DFT results

Q: What does PBEsol give for a single adsorbed copper atom on (0001)-oriented titanium strained 3% in biaxial tension?
A: The distance to the nearest Ti atom (at the easiest hop's saddle) is 2.49 Å, the height above the clean surface's outermost atom (at the easiest hop's saddle) is 1.79 Å and the magnitude of its Hirshfeld spin moment (at the easiest hop's saddle) is 0.03 μB.